Calculated properties

| crystal | symmetry | case | theory | transverse strain along [2-1-10] at 11.9% tensile strain [%] | transverse strain along [2-1-10] at 12.5% tensile strain [%] | transverse strain along [2-1-10] at 12.8% tensile strain [%] | transverse strain along [2-1-10] at 13.1% tensile strain [%] | transverse strain along [2-1-10] at 13.4% tensile strain [%] | transverse strain along [2-1-10] at 13.8% tensile strain [%] |
|---|---|---|---|---|---|---|---|---|---|
| ruthenium | P63/mmc, no. 194 | periodically ordered alloy containing 1 W_Ru per 16 Ru lattice sites, neutral Ru15W cell of symmetry P-6m2, in tension along [0001], other stresses relaxed | r²SCAN | -2.1 | -2.2 | -2.3 | -2.4 | -2.4 | -2.5 |